Simulation summary

LAK ΔSCF on r2SCAN geometries gives a Ga atom (neighbours O at 1.82, 1.89, 1.91 and 1.92 Å; nearest metal Ga at 3.11 Å; 1.91 Å from the defect) at an O vacancy (charge +2; the missing O was bonded to 4 Ga; nearest metals Ga at 1.9 Å, Ga at 2.1 Å, Ga at 2.2 Å, Ga at 2.4 Å and Ga at 3.6 Å) in amorphous Ga-Zn oxide (Ga:Zn = 5:1) (remark: not checked against measurements; a learned potential made the glass; without the cell's charged background, about 0.2 eV higher per unit of positive charge) a XPS chemical shift ΔE_b of the Ga 2p level relative to its mean in the defect-free film of 0.53 eV.
HSE06 ΔSCF on r2SCAN geometries gives an O–Ga defect pair (O(i)–Ga(Al)) in corundum (aluminum(III) oxide) (charge 0, atom: Ga with 6 O at 1.87 to 2.11 Å, part of the defect) (remark: such values missed their lab check, which had only other elements) a Ga 2p BE shift referenced to the gallium-on-aluminum defect with charge 0 of 0.18 eV.
HSE06 ΔSCF gives a Ga atom (bonded to 1 H at 1.74 Å and 4 N at 1.97 to 2.08 Å; bonded to the added H; 1.2 Å into the GaN from the interface at the N face (000-1) of GaN) at interstitial H (charge -1; 2.0 Å into the GaN from the interface at the N face (000-1) of GaN) in a stack of SiO2 on the polar planes of GaN (remark: atoms' shifts narrowly missed their lab check; one small model of the interface) a Ga 2p XPS chemical shift relative to the average binding energy inside defect-free GaN of -0.42 eV.
r2SCAN ΔSCF gives a Ga atom (neighbours O at 1.79, 1.85, 1.86 and 1.89 Å; nearest metal Zn at 2.83 Å; 3.77 Å from the defect) at interstitial H (charge +1; as a hydroxyl; nearest metals Ga at 2.4 Å, Zn at 2.4 Å, Zn at 2.5 Å, Zn at 2.8 Å and Ga at 2.9 Å) in am-InGaZnO4 (remark: not checked against measurements; a learned potential made the glass; without the cell's charged background, about 0.2 eV higher per unit of positive charge) a XPS chemical shift ΔE_b of the Ga 2p level relative to its mean in the defect-free film of 0.41 eV.